formula; symmetry; case; functional; remark; result
trigonal BaV2PdO8; P-3, No. 147; -; SevenNet-l3i5 (machine-learned potential); without LO-TO splitting; top optical phonon 865 cm⁻¹
tetragonal TaVMoRu; P4mm, No. 99; -; PET-MAD-S 1.6 (machine-learned potential); -; "elastic constant C44 80.95 GPa; Poisson's ratio (Hill average) 0.289; longitudinal speed of sound in a polycrystal 5.266 km/s; transverse speed of sound in a polycrystal 2.869 km/s; elastic Debye temperature 385.4 K"
InAl2N3; P3m1; at 3 GPa; GGA-PBEsol; -; "lowest optical phonon at the zone centre (negative if imaginary) 103.9 cm⁻¹; mean lattice thermal conductivity at 300 K 84.58 W/(m K); lattice thermal conductivity across the c axis at 300 K 105.2 W/(m K); lattice thermal conductivity along the c axis at 300 K 43.37 W/(m K); mean lattice thermal conductivity at 300 K with a single isotope of each element 85.10 W/(m K)"
trigonal Al3AsSb2; P3m1, No. 156; -; PET-OMAD-S (machine-learned potential); -; energy of formation -0.2 eV per atom
Sn5Se3Te2; Immm; -; LDA; doubtful: it includes the strain energy of another functional's geometry; energy of formation -0.3 eV per atom
Pb2Sn2HgS5; Cm; +0.75% biaxial strain in the (010) plane; r²SCAN; -; "energy relative to the unstrained cell 0.805 meV/atom; mean in-plane stress, positive in tension 0.661 GPa"
tetragonal Ga4GeP2Se; I-42m, No. 121; -; SevenNet-0 (machine-learned potential); -; lowest optical phonon at the zone centre (negative if imaginary) 76.72 cm⁻¹
monoclinic BaSr4N2O2; C2/m, No. 12; -; r²SCAN; doubtful; hole mass (harmonic mean over directions) 1.958 m_e